Computed values

[derived from r2SCAN and from AFQMC on cohesion (with the RPA's size correction)] B2CO (space group Pmn21): AFQMC cohesive energy density = 0.919 eV/Å³
[derived from r2SCAN and from AFQMC on cohesion (with the RPA's size correction)] ScBN2 (space group I-42d, #122): AFQMC cohesive energy density = 0.713 eV/Å³
[derived from r2SCAN and from AFQMC on cohesion (with the RPA's size correction)] B5C2 (space group Aea2, #41): AFQMC cohesive energy density = 0.929 eV/Å³
[derived from r2SCAN and from AFQMC on cohesion (with the RPA's size correction)] Be2AlO2N (space group R3m, #160): AFQMC cohesive energy density = 0.805 eV/Å³
[derived from r2SCAN and from AFQMC on cohesion (with the RPA's size correction)] tetraboron carbide (space group Cm, #8): AFQMC cohesive energy density = 0.892 eV/Å³
[derived from r2SCAN and from AFQMC on cohesion (with the RPA's size correction)] AlBO3 (space group C2/c): AFQMC cohesive energy density = 0.873 eV/Å³
[derived from r2SCAN and from AFQMC on cohesion (with the RPA's size correction)] orthorhombic beryllium silicon nitride: AFQMC cohesive energy density = 0.710 eV/Å³